Task: estimate the harmonic transition-state theory on r²SCAN+rVV10//rev-vdW-DF2 result for the reaction SiH3F* → SiH2F* + H* on Rh(111) (remark: the same calculation in rev-vdW-DF2 missed its lab check on barriers; it probably has a faster way to split; no saddle was found on the path; the slab's lower magnetic state isn't used; a reactant or product has no intact minimum; further bonds break past the saddle).
Answer: log10 of the backward rate constant in s⁻¹ (300 °C, per site at unit coverages) -0.8

Task: estimate the harmonic transition-state theory on r²SCAN+rVV10//rev-vdW-DF2 result for dissociation of adsorbed WO2Cl into WOCl* and O* on Si-terminated t-WSi2(112) (tetragonal) (remark: the same calculation in rev-vdW-DF2 missed its lab check on barriers; the surface itself rearranges; the saddle has no imaginary mode on a rigid slab).
Answer: log10 of the backward rate constant in s⁻¹ (300 °C, per site at unit coverages) 0.6

Q: What does harmonic transition-state theory on RPBE//rev-vdW-DF2 give for the reaction CO2* → CO* + O* on Si-terminated PtSi(011) (axes b < a < c) (remark: the surface itself rearranges)?
A: The log10 of the backward rate constant in s⁻¹ (300 °C, per site at unit coverages) is 12.1.

Q: What does harmonic transition-state theory on RPBE//rev-vdW-DF2 give for on Cu(111), the step BH2OC(CH3)(CHC(CH3)(O))(a) → acac(a) + BH2(a) (acac: acetylacetonate)?
A: The log10 of the backward rate constant in s⁻¹ (300 °C, per site at unit coverages) is 10.1 and the log10 of the reaction probability per collision from the gas (300 °C) is -23.6.

Q: What does harmonic transition-state theory on RPBE//rev-vdW-DF2 give for the reaction Ta(NH2)F5* → Ta(NH)F5* + H* on N-terminated ε-TaN(10-11) (remark: the barrier may be far too high, as the path may not begin at the reactant's lowest pose; further bonds break past the saddle)?
A: The log10 of the backward rate constant in s⁻¹ (300 °C, per site at unit coverages) is -9.0.

Task: estimate the harmonic transition-state theory on rev-vdW-DF2 result for the surface reaction Al(N(CH3)3)(ads) → Al(ads) + N(CH3)3(ads) on RuAl(100) with Al termination (remark: this method missed its lab check on barriers; a lower minimum than the products' lies just after the saddle; only an estimate, as no saddle converged).
Answer: log10 of the backward rate constant in s⁻¹ (300 °C, per site at unit coverages) 7.9

Task: estimate the harmonic transition-state theory on rev-vdW-DF2 result for SiHF3* dissociation to SiHF2* + F* over the hexagonal MoSi2(10-11) surface with Si termination (remark: this method missed its lab check on barriers; the surface itself rearranges; a pose with a barely broken bond is lower).
Answer: log10 of the backward rate constant in s⁻¹ (300 °C, per site at unit coverages) 3.4

Q: What does harmonic transition-state theory on RPBE//rev-vdW-DF2 give for Si3H8* dissociation into SiH3SiH2* and SiH3* on the Co/Si-terminated CoSi2(110) surface (remark: a bond is so stretched that an adsorbate may be little more than its pieces; a lower path, on which other bonds change too, may exist; it probably has a faster way to split; only an estimate, as no saddle converged; a reactant or product has no intact minimum)?
A: The log10 of the backward rate constant in s⁻¹ (300 °C, per site at unit coverages) is -0.6.

Task: estimate the harmonic transition-state theory on optB88-vdW//rev-vdW-DF2 result for Ti(C2H5)Br3(a) → TiBr3(a) + C2H5(a) at the Al-terminated Al3Ti(110) surface (remark: the same calculation in rev-vdW-DF2 missed its lab check on barriers; the program warned about an electronic state).
Answer: log10 of the backward rate constant in s⁻¹ (300 °C, per site at unit coverages) 9.3

Task: estimate the harmonic transition-state theory on optB88-vdW//rev-vdW-DF2 result for the dissociation of adsorbed cyclo[C(CH2CH3)(SiH)CHCHCHCH] into adsorbed EtCp and SiH on the Ni/Si-terminated (111) surface of NiSi (remark: the same calculation in rev-vdW-DF2 missed its lab check on barriers).
Answer: log10 of the backward rate constant in s⁻¹ (300 °C, per site at unit coverages) 0.5

Task: estimate the harmonic transition-state theory on RPBE//rev-vdW-DF2 result for Si3H8(a) → SiH3SiH2(a) + SiH3(a) at the Si-terminated Mo5Si3(110) surface (remark: it probably has a faster way to split; only an estimate, as no saddle converged; a reactant or product has no intact minimum).
Answer: log10 of the backward rate constant in s⁻¹ (300 °C, per site at unit coverages) -6.9

Task: estimate the harmonic transition-state theory on optB88-vdW//rev-vdW-DF2 result for the reaction SiHF* → SiF* + H* on Si-terminated TaSi2(10-12) (remark: the same calculation in rev-vdW-DF2 missed its lab check on barriers).
Answer: log10 of the backward rate constant in s⁻¹ (300 °C, per site at unit coverages) 10.7

Task: estimate the harmonic transition-state theory on RPBE//rev-vdW-DF2 result for the decomposition of surface-bound HCOOH to surface-bound CHOH and O on Mo(110) with 5.3 coadsorbed Br atoms per nm² (slab cell with a surface area of 1.12 nm²) (remark: the layer rearranges into a higher form than its reference, and a lower one may exist; an adsorbed state may be short-lived; the barrier may be too high, as the path starts above the reactants' lowest state).
Answer: log10 of the backward rate constant in s⁻¹ (300 °C, per site at unit coverages) 1.9

Task: estimate the harmonic transition-state theory on rev-vdW-DF2 result for CH3NH2(a) → CH3(a) + NH2(a) at the Si-terminated NbSi2(10-12) surface (remark: this method missed its lab check on barriers).
Answer: log10 of the backward rate constant in s⁻¹ (300 °C, per site at unit coverages) -11.4 and log10 of the reaction probability per collision from the gas (300 °C) -7.5

Q: What does harmonic transition-state theory on rev-vdW-DF2 give for RuO3(OH)* dissociation into RuO3* and OH* on Ru(10-11) (remark: this method missed its lab check on barriers)?
A: The log10 of the backward rate constant in s⁻¹ (300 °C, per site at unit coverages) is 8.6.

Q: What does harmonic transition-state theory on RPBE//rev-vdW-DF2 give for the reaction HCl* → Cl* + H* on Co/Si-terminated CoSi(100) precovered with 8.5 Cl per nm² (slab cell with a surface area of 1.17 nm²) (remark: the surface itself rearranges; the layer rearranges into a higher form than its reference, and a lower one may exist)?
A: The log10 of the backward rate constant in s⁻¹ (300 °C, per site at unit coverages) is 10.4.

Q: What does harmonic transition-state theory on RPBE//rev-vdW-DF2 give for the reaction Ti(N(CH3)2)(Cp)* → Ti(N(CH3)2)* + (Cp)* on Si-terminated C54-TiSi2(111) (remark: the surface itself rearranges; no saddle, and the path may rise further)?
A: The log10 of the backward rate constant in s⁻¹ (300 °C, per site at unit coverages) is 0.8.

Task: estimate the harmonic transition-state theory on r²SCAN+rVV10//rev-vdW-DF2 result for the reaction Mo(NH)(CO)* → Mo(NH)* + CO* on Mo/N-terminated β-Mo2N(001) (remark: the same calculation in rev-vdW-DF2 missed its lab check on barriers; the program warned about an electronic state; an earlier saddle may be higher).
Answer: log10 of the backward rate constant in s⁻¹ (300 °C, per site at unit coverages) 11.2

Task: estimate the harmonic transition-state theory on rev-vdW-DF2 result for the reaction NiCl* → Ni* + Cl* on Al/Ni-terminated NiAl(110) precovered with 7.5 AlCl per nm² (slab cell with a surface area of 0.94 nm²) (remark: this method missed its lab check on clean surfaces' barriers; the layer rearranges into a higher form than its reference, and a lower one may exist; an adsorbed state may be short-lived; the barrier may be far too high, as the top wasn't joined to the reactant; no saddle, as the path falls straight to the products).
Answer: log10 of the backward rate constant in s⁻¹ (300 °C, per site at unit coverages) 1.1

Q: What does harmonic transition-state theory on RPBE//rev-vdW-DF2 give for the reaction Co(tmeda)Cl2* + AlCl2* → Co(tmeda)Cl* + AlCl3* on Al/Co-terminated CoAl(110) (tmeda: tetramethylethylenediamine) (remark: a lower minimum than the products' lies just after the saddle; only an estimate, as no saddle converged)?
A: The log10 of the backward rate constant in s⁻¹ (300 °C, per site at unit coverages) is 8.0.

Task: estimate the harmonic transition-state theory on RPBE//rev-vdW-DF2 result for the surface step AlCl2* + CuCl* → AlCl3* + Cu* on the aluminum-terminated (001) face of θ-CuAl2 (remark: the surface itself rearranges; a lower minimum than the products' lies just after the saddle).
Answer: log10 of the backward rate constant in s⁻¹ (300 °C, per site at unit coverages) 9.5

Q: What does harmonic transition-state theory on RPBE//rev-vdW-DF2 give for the reaction IrCp(CO)2* + O* → IrCp(CO)* + CO2* on Ir(111) (remark: a lower minimum than the products' lies just after the saddle; only an estimate, as no saddle converged)?
A: The log10 of the backward rate constant in s⁻¹ (300 °C, per site at unit coverages) is 1.7.

Task: estimate the harmonic transition-state theory on rev-vdW-DF2 result for the reaction Si2H6* + F* → SiH3SiH2* + HF* on Ru/Si-terminated CsCl-type RuSi(110) (remark: this method missed its lab check on barriers; a bond is so stretched that an adsorbate may be little more than its pieces).
Answer: log10 of the backward rate constant in s⁻¹ (300 °C, per site at unit coverages) 8.6

Task: estimate the harmonic transition-state theory on RPBE//rev-vdW-DF2 result for Ti(CH3)Cl3* + AlH2* -> Ti(CH3)Cl2* + AlH2Cl* on γ-TiAl(110) with Al termination (remark: a bond is so stretched that an adsorbate may be little more than its pieces; may include the slab's own magnetism).
Answer: log10 of the backward rate constant in s⁻¹ (300 °C, per site at unit coverages) 8.0